DFT results

Compound  Space group  Case  Theory  Remark  Result
amorphous SiO2 with an amorphous Al2O3 overlayer  -  O atom (bonded to 2 Si at 1.62 Å with an angle of 125°; 2.6 Å from the defect's centre; 1.3 Å into the amorphous SiO2 from the interface) at interstitial H (charge -1; 3.8 Å into the amorphous SiO2 from the interface) in a stack  PBEsol ΔSCF on HSE06 geometries  atoms' shifts narrowly missed their lab check; one small model of the interface; atoms move off their sites  EB(O 1s, with defect) − EB(O 1s, same atom without defect) -1.00 eV; O 1s initial-state shift referenced to the same atom without the defect -0.88 eV; final-state relaxation contribution to the O 1s BE shift vs. the same atom with no defect -0.12 eV
amorphous Ga-Zn-O with Ga:Zn = 1:5  -  O atom (neighbours Ga at 1.88 Å (which has 4 O), Zn at 1.95 Å (4 O), Zn at 1.99 Å (4 O), Zn at 2.01 Å (5 O)), quenched structure 3, no defects  LAK ΔSCF on r²SCAN geometries  not checked against measurements; a learned potential made the glass  XPS chemical shift ΔEb of the O 1s level relative to its mean in the defect-free film 0.11 eV
amorphous In-Zn oxide (In:Zn = 5:1)  -  O atom (of a hydroxyl; neighbours In at 2.26 Å (which has 6 O), In at 2.38 Å (6 O), In at 2.46 Å (6 O); H at 0.970 Å; 0.97 Å from the defect) at interstitial H (charge -1; as a hydroxyl; nearest metals In at 2.5 Å, In at 2.5 Å, In at 2.6 Å, In at 2.9 Å and In at 2.9 Å)  HSE06 ΔSCF on r²SCAN geometries  a learned potential made the glass; the structure isn't a minimum in HSE06; it may ionize in a larger cell; metals trap two of the electrons, and in HSE06 such forms are almost never as stable as charge +1; includes a lasting rearrangement of the glass; without the cell's charged background, about 0.2 eV higher per unit of positive charge  XPS chemical shift ΔEb of the O 1s level relative to its mean in the defect-free film 1.28 eV
bare Cu(111)  -  O atom (bonded to C, and to 3 Cu of the surface) of intact adsorbed OCH3, coverage 1.14 per nm²  r²SCAN ΔSCF on r²SCAN+rVV10 geometries  not checked against measurements  shift in O 1s core ionisation energy (binding energy plus adsorbate-free surface work function) relative to oxygen attached to 2 H in H2O gas -4.14 eV; O 1s binding-energy shift excluding final-state relaxation, with the pre-adsorption surface work function added (reference: O bonded to 2 H in gas-phase H2O) 1.14 eV; final-state (FS) term of the O 1s CLS (ref. O bound to 2 H in H2O gas, adsorbate-free surface WF added) -5.28 eV
amorphous oxide with a metal composition of In:Ga:Zn = 3:2:1  -  O atom (of a hydroxyl; neighbours In at 2.23 Å (which has 6 O), In at 2.27 Å (6 O), In at 2.27 Å (6 O); H at 0.972 Å; 0.97 Å from the defect) at interstitial H (charge -1; as a hydroxyl; nearest metals In at 2.6 Å, In at 2.6 Å, Ga at 2.7 Å, In at 2.7 Å and Ga at 3.0 Å)  r²SCAN ΔSCF  a learned potential made the glass; it may ionize in a larger cell; metals trap two of the electrons, and in HSE06 such forms are almost never as stable as charge +1; without the cell's charged background, about 0.2 eV higher per unit of positive charge  XPS chemical shift ΔEb of the O 1s level relative to its mean in the defect-free film 1.28 eV
amorphous In-Zn-O with In:Zn = 1:3  -  O atom (neighbours Zn at 1.92 Å (which has 4 O), Zn at 1.93 Å (4 O), Zn at 1.97 Å (4 O), Zn at 1.97 Å (3 O); 2.5 Å from the defect) at an O vacancy with one H 2.4 Å away (charge -1; as H on metal; the missing O was bonded to 1 In and 3 Zn; the metals nearest to the vacant site are In at 1.7 Å, Zn at 1.8 Å, Zn at 2.0 Å, Zn at 2.3 Å and In at 3.3 Å)  LAK ΔSCF on r²SCAN geometries  not checked against measurements; a learned potential made the glass; it may ionize in a larger cell; metals trap two of the electrons, and in HSE06 such forms are almost never as stable as charge +1; without the cell's charged background, about 0.2 eV higher per unit of positive charge  XPS chemical shift ΔEb of the O 1s level relative to its mean in the defect-free film -0.47 eV
amorphous In-Ga-Zn oxide (In:Ga:Zn = 1:3:6)  -  O atom (of a hydroxyl; neighbours Zn at 1.96 Å (which has 4 O), In at 2.03 Å (4 O); H at 0.993 Å; 0.99 Å from the defect) at interstitial H (charge +1; as a hydroxyl; nearest metals Zn at 2.5 Å, Ga at 2.7 Å, In at 2.8 Å, Zn at 3.0 Å and Zn at 3.1 Å)  HSE06 ΔSCF on r²SCAN geometries  a learned potential made the glass; without the cell's charged background, about 0.2 eV higher per unit of positive charge  XPS chemical shift ΔEb of the O 1s level relative to its mean in the defect-free film 0.92 eV
amorphous In-Zn-O with In:Zn = 1:1  -  O atom (neighbours Zn at 1.90 Å (which has 4 O), Zn at 1.99 Å (5 O), In at 2.03 Å (4 O); 3.15 Å from the defect) at an O vacancy holding one H (charge +1; as H on metal; the missing O was bonded to 1 In and 2 Zn; nearest metals Zn at 1.8 Å, Zn at 1.9 Å, In at 2.4 Å, In at 3.4 Å and Zn at 3.5 Å)  LAK ΔSCF on r²SCAN geometries  not checked against measurements; a learned potential made the glass; without the cell's charged background, about 0.2 eV higher per unit of positive charge  XPS chemical shift ΔEb of the O 1s level relative to its mean in the defect-free film -0.07 eV
Si(001) with an overlayer of Al2O3  -  O atom (bonded to 2 Al at 1.70 to 1.71 Å with an angle of 137°; 6.1 Å from the defect's centre; 3.6 Å into the amorphous Al2O3 from the other interface) at an O vacancy (charge 0; 6.7 Å into the amorphous Al2O3 from the interface) in a stack  HSE06 ΔSCF  atoms' shifts narrowly missed their lab check; one small model of the interface; includes a wider rearrangement of the stack  O 1s core-level shift with respect to the mean binding energy in the interior of a-Al2O3 without the defect -1.74 eV
Si(110) with an overlayer of SiO2  -  O atom (bonded to 3 Si at 1.76 to 1.81 Å; 2.4 Å from the defect's centre; 0.3 Å into the Si from the interface) at interstitial H (charge +1; 0.1 Å into the amorphous SiO2 from the interface) in a stack  r²SCAN ΔSCF on HSE06 geometries  atoms' shifts narrowly missed their lab check; one small model of the interface; atoms move off their sites; includes this model's interface dipole  O 1s core-level shift with respect to the mean binding energy in the interior of a-SiO2 without the defect 1.22 eV
orthorhombic Hf0.5Zr0.5O2(100) film on an amorphous SiO2 substrate  -  O atom (bonded to 2 Zr at 2.06 to 2.22 Å and 2 Hf at 2.11 to 2.38 Å; 2.7 Å from the defect's centre; 2.9 Å into the orthorhombic Hf0.5Zr0.5O2 from the interface) at an O vacancy (charge +2; 4.5 Å into the orthorhombic Hf0.5Zr0.5O2 from the interface) in a stack  HSE06 ΔSCF  atoms' shifts narrowly missed their lab check; one small model of the interface; the alloy is an ordered stand-in  O 1s core-level binding-energy shift relative to the mean line inside the defect-free orthorhombic Hf0.5Zr0.5O2 0.71 eV
amorphous InGaZnO4  -  O atom (of a hydroxyl; neighbours Zn at 2.03 Å (which has 4 O), Zn at 2.07 Å (5 O), In at 2.35 Å (6 O); H at 0.970 Å; 0.97 Å from the defect) at interstitial H (charge +1; as a hydroxyl; nearest metals In at 2.5 Å, Zn at 2.5 Å, Zn at 2.5 Å, Ga at 2.8 Å and Zn at 3.1 Å)  LAK ΔSCF on r²SCAN geometries  a learned potential made the glass; without the cell's charged background, about 0.2 eV higher per unit of positive charge  XPS chemical shift ΔEb of the O 1s level relative to its mean in the defect-free film 2.24 eV
amorphous InGaZnO4 with an amorphous SiO2 overlayer  -  O atom (bonded to 1 H at 1.01 Å, 1 Zn at 2.09 Å and 2 In at 2.14 to 2.21 Å; bonded to the added H; 2.3 Å into the amorphous InGaZnO4 from the interface) at a Ga vacancy with added 2 H (charge -1; 2.4 Å into the amorphous InGaZnO4 from the interface) in a stack  HSE06 ΔSCF  atoms' shifts narrowly missed their lab check; one small model of the interface; includes a wider rearrangement of the stack; atoms move off their sites  O 1s core-level shift with respect to the mean binding energy in the interior of a-InGaZnO4 without the defect 0.92 eV
amorphous In3GaZn2O8 with an amorphous Al2O3 overlayer  -  O atom (bonded to 3 Al at 1.73 to 2.07 Å; 4.2 Å into the amorphous Al2O3 from the interface) in a stack  r²SCAN ΔSCF on HSE06 geometries  atoms' shifts narrowly missed their lab check; one small model of the interface  O 1s core-level shift with respect to the mean binding energy in the a-Al2O3 interior -0.53 eV
bare hexagonal La2O3(0001) surface  -  surface O atom (bonded to 3 La, and to Hf of the adsorbate; 0.2 Å above the adsorbate-free surface's top heavy atom) beside intact adsorbed Hf(NMe2)4, coverage 0.83 × 10¹⁴ cm⁻²  PBEsol ΔSCF on r²SCAN+rVV10 geometries  its lab check passed, but had no case like this; the substrate's O line converged slowly; a little less sure, as it converged slowly  ΔEB(O 1s) relative to the substrate line 0.55 eV
α-Al2O3  R-3c  C on O's site next to Mg on Al's site, charge +1, atom: O with 1 C at 1.59 Å, 2 Al at 1.87 to 1.98 Å and 1 Mg at 2.04 Å, 1.6 Å from the defect  PBEsol ΔSCF on r²SCAN geometries  such values missed their lab check  ΔEB(O 1s) relative to the perfect crystal 1.51 eV